Calculated properties

Ni$_{7}$V (Fm-3m, #225); vdW-DF-cx; average DOS within approximately ±0.2 eV of the Fermi level: 1.328 states/eV per atom; electron spin polarization in an energy window around E$_{F}$: -32.11 %; largest local spin magnetic moment μ$_{spin}$: 0.449 μ_B
PtCoRuTa (Pmmm, #47); rSCAN; average DOS within approximately ±0.2 eV of the Fermi level: 0.562 states/eV per atom; mean carrier speed at the Fermi energy: 4.173 10⁵ m/s
Al$_{3}$NiFe$_{2}$ (P4/mmm, #123); DFT (PBEsol); average DOS within approximately ±0.2 eV of the Fermi level: 0.788 states/eV per atom; electron spin polarization in an energy window around E$_{F}$: -54.60 %; largest local spin magnetic moment μ$_{spin}$: 0.465 μ_B
Zr$_{3}$Hf$_{2}$N$_{4}$ (P-3m1, #164), (0001) biaxial strain, ε$_{∥}$ = +3%, ε$_{⊥}$ = 0; r²SCAN-L (remark: doubtful: the average over energy may be far from the value at the Fermi level itself, and can even change the other way); average DOS within approximately ±0.2 eV of the Fermi level: 0.464 states/eV per atom
Sn$_{2}$Ir$_{2}$La (I4/mmm, #139); rev-vdW-DF2; average DOS within approximately ±0.2 eV of the Fermi level: 0.461 states/eV per atom
Nb5Pb (Cmmm); DFT-LDA; average DOS within approximately ±0.2 eV of the Fermi level: 0.864 states/eV per atom
ordered InP$_{0.4}$Sb$_{0.6}$ (Immm, #71), under +3.38% shear between [100] and [001]; mBEEF; average DOS within approximately ±0.2 eV of the Fermi level: 0.515 states/eV per atom
ordered Hf$_{1.5}$Zr$_{2.5}$Zn (Amm2, #38), at the lattice parameters of Hf$_{3}$Ti$_{5}$Zn$_{2}$; DFT (PBEsol); average DOS within approximately ±0.2 eV of the Fermi level: 0.829 states/eV per atom
Cr$_{4}$W (I4/m, #87); BEEF-vdW; average DOS within approximately ±0.2 eV of the Fermi level: 0.708 states/eV per atom
Zr2Co2Cu (C2/c); BLYP; average DOS within approximately ±0.2 eV of the Fermi level: 0.993 states/eV per atom
monoclinic niobium ditelluride (C2/m, #12), (100) biaxial strain, ε$_{∥}$ = -1.5%, ε$_{⊥}$ = 0; DFT (PBEsol); average DOS within approximately ±0.2 eV of the Fermi level: 0.415 states/eV per atom; strain-induced change in total energy: 5.267 meV/atom; average of the two in-plane principal stresses (tension taken as positive): -1.996 GPa
CuAuSb (F-43m, #216); OFR2; average DOS within approximately ±0.2 eV of the Fermi level: 0.338 states/eV per atom; mean carrier speed at the Fermi energy: 9.367 10⁵ m/s
RhRuZr$_{6}$ (I4/mmm, #139), -2.4% (001) biaxial strain; DFT (PBEsol); average DOS within approximately ±0.2 eV of the Fermi level: 0.927 states/eV per atom; strain-induced change in total energy: 13.48 meV/atom; average of the two in-plane principal stresses (tension taken as positive): -4.460 GPa
ordered Ta$_{0.5}$Nb$_{0.5}$N (Pmma, #51); DFT (PBEsol); average DOS within approximately ±0.2 eV of the Fermi level: 0.188 states/eV per atom
Ni$_{2}$PtTiSi$_{4}$ (Pm, #6), -1% strain applied along the [001] axis; WC; average DOS within approximately ±0.2 eV of the Fermi level: 0.571 states/eV per atom; strain-induced change in total energy: 0.460 meV/atom; uniaxial tensile stress (negative in compression): -1.120 GPa
NiCoFe$_{2}$Ti (P4mm, #99), at the lattice parameters of MnFe$_{2}$CoNi; HISS; average DOS within approximately ±0.2 eV of the Fermi level: 0.331 states/eV per atom; electron spin polarization in an energy window around E$_{F}$: -23.33 %; largest local spin magnetic moment μ$_{spin}$: 3.179 μ_B